When Ca3SnSe4 (Pm-3m) is calculated with PET-OMAD-S (machine-learned potential) (remark: doubtful: the cell and its end members may not have kept one structure), the mixing energy relative to SnSe and CaSe in the Fm3̄m structure is 0.510 meV/atom. When tetragonal CaSnSe₂ (calcium tin selenide) (P4/mmm) is calculated with PET-OMAD-S (machine-learned potential) (remark: doubtful: the cell and its end members may not have kept one structure), the mixing energy relative to SnSe and CaSe in the Fm3̄m structure is 0.506 meV/atom.